When tetragonal Bi₂O₂Se (bismuth oxyselenide) (I4/mmm) is calculated with r2SCAN, the bulk modulus is 87 GPa.
We ran r2SCAN on tetragonal CaGe₂InRu (P4/nmm) and found that its net moment is 0.00 μB/atom.
When WMo2N6 (Cmcm) is calculated with r2SCAN, the density is 8.96 g/cm³, the energy above competing phases is 55 meV/atom and the cohesive energy is 5.72 eV/atom.
When a rhombohedral Cu₄O₈Ti₃(112̄3) slab (R3̄m) is calculated with r2SCAN, the surface energy is 0.99 J/m2.
We ran r2SCAN+rVV10 on tetragonal As₂Ba₂Mn₂Se₆Te₆Zn₁₁ (P4̄m2) and found that its shear modulus is 26 GPa and its Young's modulus is 68 GPa.
When monoclinic GeO₄Re (C2/m) is calculated with r2SCAN, the shear modulus is 133 GPa and the Young's modulus is 336 GPa.
When Ba3LaGaIr2O12 (R3m) is calculated with r2SCAN (remark: the magnetic order is undecided), the net moment is 0.00 μB/atom.
We ran HSE06 on monoclinic Bi₆Mg₁₀MnTe₂ (Pm) and found that its calculated band gap is 0.76 eV.
When trigonal CFe₄ (P312) is calculated with r2SCAN, the largest atomic moment is 2.59 μB, the magnetisation is 2.16 T, the size of the spin polarisation at Fermi level is 56 % and the lead of parallel spins over the best other order is 69.7 meV per magnetic atom.
When tetragonal Ir₂MnSn (P4/mmm) is calculated with the RPA on the volume (on r2SCAN's orbitals), the volume by the RPA is 15.51 Å³ per atom.
We ran r2SCAN on monoclinic Be₂Cd₃O₅ (P2₁/c) and found that its net moment is 0.00 μB/atom.
When trigonal As₂CaLa₂Te (P3m1) is calculated with r2SCAN+rVV10, the volume is 30.4 Å³/atom.